First-principles data

optB88-vdW//rev-vdW-DF2 run on reaction CH3OH* → CH3* + OH* on Ir(111) precovered with 1.9 (MeCp) per nm², slab cell with a surface area of 1.61 nm² (remark: the same calculation in rev-vdW-DF2 missed its lab check on clean surfaces' barriers) finished: Ea from the adsorbed reactant = 1.89 eV, reverse activation barrier from the separately adsorbed products = 2.20 eV, transition-state level on the energy profile, with the gas-phase reactant as zero = 1.28 eV